Calculations on trifluoroacetylacetone (enol) adsorbed on α-cristobalite SiO2(101) with 4.9 single silanols per nm² (molecular adsorption, coverage 0.61 nm⁻²) with rev-vdW-DF2//r²SCAN+rVV10 (remark: the same calculation in r2SCAN+rVV10 missed its lab check) yield an adsorption energy E_ads (negative = exothermic) of -0.81 eV.
Calculations on paired Y_Hf and V_O at the 180° DW on (100) in o-HfO2 (Pca2_1) (for a complex in the +1 charge state at (0, 0, 0) and (0.25, -0.25, 0.25) of the nonpolar parent cell, one per 51 Å² of wall, 3-fold oxygen site, tetragonal distortion unreversed, polar layers in registry) with r²SCAN on r²SCAN+rVV10 geometries (remark: not checked against measurements; the defect changes its form as the wall passes; a layer can be half reversed, so the wall's places are only nominal; the wall slides freely from some places; the fixed cell favours places midway through a step; the wall is held partway through a step, so it depends on the defects' spacing; uncorrected for its images' field, which can attract the wall) yield an E_b to the domain wall (positive if attractive) of 0.490 eV.
With harmonic transition-state theory on rev-vdW-DF2, we obtain for the reaction Ru(chd)(CO)3* → Ru(CO)3* + chd* on Ru(0001) precovered with 3.8 NH per nm² (1.59 nm² cell, chd: 1,3-cyclohexadiene) (remark: this method missed its lab check on clean surfaces' barriers; the barrier may be too high, as the path starts above the reactants' lowest state; only an estimate, as no saddle converged; may be too fast, as any rise to the separated fragments isn't counted) a log10(k_f/s⁻¹) at 200 °C of -10.3, a log10(k_f/s⁻¹) at 300 °C of -5.9, a log10(k_f/s⁻¹) at 400 °C of -2.9 and a log10 of the probability of reaction per impinging gas molecule at 300 °C, provided the layer does not block it of 0.0.
Calculations on O-site F (F(O)) in polar orthorhombic hafnium dioxide [Pca21] (charge 0, spin 1/2, on the O site with 3 Hf at a mean 2.10 Å, about C1 symmetry, nucleus: Hf with 7 O at 2.06 to 2.25 Å, 3.16 Å from the atom with the most spin) with HSE06 (remark: hardly checked against measurements for such a metal; this charge is never the stable one; the electron may be partly the host's own; the orbital term is left out, and may be large; the isotropic part lacks core polarization) yield a smallest-magnitude principal value of the ¹⁷⁷Hf hyperfine tensor of 10.0 MHz, a ¹⁷⁷Hf A-tensor eigenvalue of intermediate magnitude of -12.1 MHz and a principal component of A(¹⁷⁷Hf) with the largest absolute value of -16.5 MHz.
With PBE0-D3(BJ)//ωB97X-D3(BJ), we obtain for the dissociative (e,2e) reaction of gas-phase CBrI2 leading to neutral CBrI and the I⁺ ion (remark: not checked against measurements) a reaction threshold energy from thermochemistry at 0 K of 12.39 eV.
Calculations on the 180° DW on (21-30) in wurtzite-type Ga0.750Sc0.250N (IDB* domain wall, kink-to-kink distance 2½ cells, step carried by the kinks already present, one random site decoration over 216 sites) with r²SCAN on r²SCAN+rVV10 geometries (remark: not checked against measurements) yield a wall energy of 269 mJ/m².
With vdW-DF2, we obtain for acetic acid adsorbed on Ir(111), with a quarter layer of O in fcc hollows (2×2) (coverage 0.98 per nm², reacted: split into C2H3O (on Ir and O) and OH (on Ir), 1 C-O bond opened) (remark: not checked against measurements; other products may be lower) a reaction energy for chemisorption from the gas, with reaction at the surface (negative = exothermic) of -0.76 eV.
With PBEsol on r²SCAN geometries, we obtain for an extra Au atom in amorphous Zr61Ni39 (relaxed from the largest voids, mean over sites) (remark: not checked against measurements; a learned potential made the glass) a dissolution energy relative to bulk Au of -0.85 eV and a saddle-point energy of the lowest-barrier hop relative to bulk Au of 0.06 eV.
With LAK + Boltzmann transport with a constant mean free path, we obtain for Nb5Ge3B [P63/mcm] (after r2SCAN structural relaxation) (remark: the same calculation in r2SCAN missed its lab check) a Hall carrier density at 295 K from the absolute value of the average Hall coefficient of 19.1 ×10²² cm⁻³ and a 295 K Hall mobility per nm of MFP of 0.204 cm2/V·s.
Calculations on a shorted capacitor of tetragonal (P4mm) PbZr0.5Ti0.5O3 (001) between Ag(001) electrodes (17 cation planes thick, ending in (Zr,Ti)O2, ordered alloy, fcc Ag strained to fit the film, abrupt single-domain model, planes counted from the interface that the polarization points away from) with r²SCAN+rVV10 (remark: not checked against measurements) yield an out-of-plane polar cation–anion displacement in cation layer 7 of 0.30 Å, an out-of-plane polar cation–anion displacement in cation layer 8 of 0.40 Å, an out-of-plane polar cation–anion displacement in cation layer 9 of 0.30 Å, an out-of-plane polar cation–anion displacement in cation layer 10 of 0.40 Å, an out-of-plane polar cation–anion displacement in cation layer 11 of 0.30 Å and an out-of-plane polar cation–anion displacement in cation layer 12 of 0.40 Å.
With r2SCAN, we obtain for an O atom (bonded to 1 In and 2 Zn; 3.46 Å from the defect) at interstitial H (charge +1; as a hydroxyl; nearest metals In at 2.7 Å, In at 2.8 Å, Zn at 2.9 Å, In at 3.2 Å and In at 3.6 Å) in amorphous InGaZnO4 with a low mass density of 4.75 g cm⁻³ (remark: such values missed their lab check; a learned potential made the glass; includes a lasting rearrangement of the glass) a ¹⁷O quadrupole coupling C_Q (eQV_zz/h) of 5.66 MHz and an asymmetry parameter of the nuclear quadrupole interaction of 0.10.
With r²SCAN+rVV10//rev-vdW-DF2, we obtain for the reaction HCl* → Cl* + H* on Si-terminated C54-TiSi2(111) precovered with 8.8 Si per nm² (1.36 nm² cell) (remark: the same calculation in rev-vdW-DF2 missed its lab check on clean surfaces' barriers) a forward activation barrier from the adsorbed reactant of 0.39 eV, an E_a,rev (from separately adsorbed products) of 1.53 eV, a transition-state energy relative to the gas-phase reactant of 0.15 eV and a difference in gas-referenced transition-state energy between the covered and clean surfaces (covered − clean) of 0.30 eV.
With transition-state theory on rev-vdW-DF2//r²SCAN+rVV10, we obtain for the reaction SiH2I2 → SiH2I* + I* at a full inhibitor layer of butanethiol (bound by BuSH → C4H9* + S* + ½ H2; 2.7 per nm²) on clean tungsten (110) surface (1.48 nm² supercell, gas pressure 10 Pa) (remark: not checked against measurements; from a constrained structure, not a true saddle; other bonds change too; the inhibitors move aside, over an unknown barrier; the top may be a constrained point on the way into the layer; with estimated vibrations) a log10 of the reverse rate constant in s⁻¹ at 400 °C of -13.8.
With B3LYP-D4/C-PCM, we obtain for aqueous-phase Zn–O bond scission by HCl in the Zn(OH)(H2O)2–OGa(OH)2(H2O) cluster model of In-, Ga-, Zn- or Sn-based oxides (IGZO, ITO, etc.) (extra explicit H2O: 3, etchant: 1 mol/L, preassociated, pathway: metal binds incoming ligand first) (remark: this method missed its lab check; the metal has fewer neighbors than in many solids, so may react far more easily than its film; the metal may hold too few waters; ωB97M-V's barriers on metals are below measured ones; forms with a further bridge, which can be much lower, were left out) an increase in Gibbs energy at 25 °C across the pair of points setting the barrier in ωB97M-V of 33.5 kJ mol⁻¹.
Calculations on the gas-phase reaction ZrCl3(NiPr2) → ZrCl3 + NiPr2 with PBE0-D3(BJ) yield a Zr-L bond length in the reactant (L = leaving ligand, bound through N) of 1.967 Å, a total bond order to the leaving ligand (Wiberg-Mayer analysis) of 1.16, a relaxed bond stiffness (inverse compliance) of the bond being cleaved of 367 N/m, a Bader fragment charge of the leaving ligand before dissociation of -0.41 e and an electronic dissociation energy to unrelaxed fragments of 422 kJ mol⁻¹.
Calculations on Ta at the Mo/β-Si3N4 coincidence phase boundary, (110) plane of Mo against (0001) plane of β-Si3N4 (area per solute 1.05 nm², supercell with 15:2 surface cells, rotation angle 19.5°, in-plane strains in Si3N4 of 3.6% and 1.5%) with r2SCAN (remark: this method missed its lab check; an idealized interface, with no sites tried inside the Si3N4; includes a transfer of charge that parted faces wouldn't have) yield a change in Griffith work of interfacial separation per solute atom (Rice-Wang, negative if embrittling), solute on the Si3N4 fracture surface of 0.63 eV and a solute effect on work of separation, ΔW_sep per unit area, solute on the Si3N4 cleavage surface of 0.10 J/m².
With r²SCAN+rVV10, we obtain for Mg-doped polar orthorhombic ZrO2 (Pca2₁) with Mg on 6.25% of cation sites and charge-compensating vacancies on 3.12% of O sites (zero external stress, random alloy modelled by one Zr30Mg2O62 SQS) a theoretical density of 5.795 g/cm^3 and an ω_eff of the polar phonons of 274 cm^-1.
Calculations on cyclo[CH2CH2CH2CHCH]* on Al-terminated Al3Ta(110) with rev-vdW-DF2 yield a ΔE_ZPE,ads of -0.01 eV, a q_ads (Bader) of -1.32 e, an adsorption-induced work function change at a coverage of one adsorbate per 1.4 nm² of 0.22 eV and a highest harmonic vibrational frequency of the adsorbate of 2976 cm^-1.
Calculations on Hf on Ga's site in beta-Ga2O3 [C2/m] (charge +1, on the Ga site with 6 O at 1.94 to 2.07 Å, atom: O with 2 Ga at 1.86 to 1.99 Å and 1 Hf at 2.01 Å, 2.0 Å from the defect) with r²SCAN ΔSCF (remark: such values missed their lab check) yield an oxygen 1s core-electron binding energy minus its value at the same site in the defect-free lattice of 0.66 eV, an O 1s XPS chemical shift vs. the mean of all oxygen sites in the defect-free crystal of 0.44 eV, an initial-state contribution to the O 1s core-level shift relative to the same site in the perfect crystal of 0.66 eV and a final-state contribution to the O 1s core-level shift relative to the same site in the perfect crystal of 0.00 eV.
Calculations on the reaction Mo(cht)(CO)3 → Mo(cht)(CO)2* + CO* (Mo(cht)(CO)3 = tricarbonyl(cycloheptatriene)molybdenum) at a full inhibitor layer of pyridine (bound by pyridine → C5H4N* + ½ H2; 4.6 per nm²) on bare Mo(110) (1.54 nm² cell, gas at 10 Pa) with transition-state theory on rev-vdW-DF2//r²SCAN+rVV10 (remark: not checked against measurements; a spectator ligand has slipped on or left its metal; from a constrained structure, not a true saddle; the inhibitors move aside, over an unknown barrier; the top may be a constrained point on the way into the layer; with estimated vibrations) yield a log10 of the net rate per site in s⁻¹ at 150 °C, ignoring competing reactions of -35.7, a log10 of the net rate per site in s⁻¹ at 250 °C, ignoring competing reactions of -29.5 and a log10 of the net rate per site in s⁻¹ at 350 °C, ignoring competing reactions of -25.3.
Calculations on the gas-phase reaction Co(iPr-dad)2 → Co(CH3CH(CH3)NCHCHNH)(iPr-dad) + CH3CHCH2 (iPr-dad: 1,4-diisopropyl-1,4-diazabutadiene) with RPBE//PBE0-D3(BJ) (remark: not checked against measurements) yield a reaction enthalpy at 298 K of 28.5 kJ mol⁻¹.
Calculations on gaseous SnMe2(NMe2) (name: (dimethylamido)dimethyltin) with B2GP-PLYP-D3(BJ)//ωB97X-D3(BJ) (remark: not checked against measurements) yield a vertical ionization potential of 6.62 eV, an adiabatic ionization energy of 5.94 eV, a vertical EA of 1.05 eV, an adiabatic electron affinity (EA_a) of 1.68 eV and a vertical photodetachment energy of the anion of 2.34 eV.
With PBE0-D3(BJ)/SMD//B3LYP-D4, we obtain for the F⁻-assisted Si–O hydrolysis step in the aqueous etching of SiO2 (modeled by the Si(OH)2F-OSi(OH)3 cluster) (with 3 extra explicit water molecules and 1 M etchant, via an associative route) (remark: this method missed its lab check; in ωB97M-V/SMD it lies below a neighboring minimum, so is no barrier from that side) a ΔG‡(TS1) vs. separated reactants (Si–O formation, 25 °C) of 16.4 kJ mol⁻¹.
Calculations on a freestanding 1.42-nm-thick (110)-oriented thin film of nickel monoaluminide [Pm-3m] (7 monolayers, 300 K, transport along [1-10]) with RPBE on rescaled r²SCAN geometries (remark: not checked against measurements) yield a ballistic conductance per unit width at E − E_F = -0.2 eV of 15.8 G₀/nm, a ballistic conductance per unit width at E − E_F = -0.1 eV of 16.6 G₀/nm, a ballistic conductance per unit width at E − E_F = +0.1 eV of 18.0 G₀/nm and a ballistic conductance per unit width at E − E_F = +0.2 eV of 17.7 G₀/nm.
Calculations on H elimination from cyclo[CCHCHCHCHCH]* to give cyclo[CCCHCHCHCH]* + H* on the Si-terminated (112) face of tetragonal WSi2 with rev-vdW-DF2 (remark: not checked against measurements) yield a reaction energy for separately adsorbed reactants and products of 0.18 eV.
Calculations on Ruddlesden-Popper-type Ca4Zr3O10 (P21/c, fully optimized at zero pressure, axes referred to the Ruddlesden-Popper aristotype, a ≤ b) with r²SCAN+rVV10 (remark: the Ruddlesden-Popper cell can't hold tilts that may lower it) yield a lattice parameter a of 4.024 Å, a lattice parameter b of 4.024 Å, a c-axis lattice constant of 27.876 Å and a V per formula unit of 225.54 Å3.
Calculations on gaseous n-C5H12 (name: pentane) with B2GP-PLYP-D3(BJ)//ωB97X-D3(BJ) yield a vertical ionization potential of 11.02 eV and an adiabatic ionization energy of 10.03 eV.
With ωB97M-V/SMD//B3LYP-D4, we obtain for aqueous-phase HCl attack cleaving the Nb–N linkage of the NbO(OH)2-NHNbO(OH)2 cluster representing an oxidized niobium nitride surface (extra explicit H2O: 3, etchant: 1 mol/L, preassociated, pathway: metal binds incoming ligand first) (remark: this method missed its lab check; the change with temperature is unreliable; rough, as its top isn't a saddle; the metal has fewer neighbors than in many solids, so may react far more easily than its film; the metal may hold too few waters; ωB97M-V's barriers on metals are below measured ones; forms with a further bridge, which can be much lower, were left out) a Gibbs free energy of activation ΔG‡ at 80 °C for the greatest climb from the reactants or any previously reached minimum of 31.5 kJ mol⁻¹ and a log10 of the Eyring rate constant per bond (s⁻¹) at 80 °C and 1 M preassociated etchant of 8.2.
With PBEsol, we obtain for a superlattice built from repeated rutile TiO2/SiO2 (100) bilayers (1 and 1 cation planes in turn, stress-free, space group Cmmm) (remark: not checked against measurements) a lowest Γ-point optical phonon frequency (12-atom cell, no LO-TO splitting) of 71 cm^-1 and a frequency of the hardest optical Γ mode in the 12-atom cell with no LO-TO correction of 848 cm^-1.
Calculations on monoclinic (P21/c) ZrO2 with Sr on 3.12% of the cation sites and compensating vacancies on 1.56% of the O sites (clamped to the polar phase's (111) plane at +2% biaxial strain, in its own lowest orientation, one quasi-random Zr31SrO63 cell) with HSE06 on r²SCAN+rVV10 geometries (remark: not checked against measurements) yield an offset of the highest occupied level from that of the polar Pca2_1 film, aligned at the anions of -0.11 eV and a CBO with respect to the polar Pca21 film, aligned at the anions of -0.05 eV.
With DD-RSH-CAM, we obtain for Mg-site Re (Re(Mg)) in normal spinel magnesium aluminum oxide (remark: this charge state isn't settled) a nearest-neighbor Re-O distance (charge state -1) of 1.93 Å, a Re off-site displacement, q = -1 of 0.50 Å, a nearest-neighbor Re-O distance (charge state -2) of 1.93 Å and a Re off-site displacement, q = -2 of 0.69 Å.
Calculations on Zn-doped polar orthorhombic Hf0.5Zr0.5O2 (Pca2₁) with Zn on 3.12% of cation sites and charge-compensating vacancies on 1.56% of O sites (fully relaxed, one Zr16Hf15ZnO63 SQS, uniform switching through the tetragonal P4_2/nmc structure) with r²SCAN+rVV10 yield a mean anion shift relative to the cation sublattice of 0.535 Å and an effective charge of an anion over its travel of -1.96 e.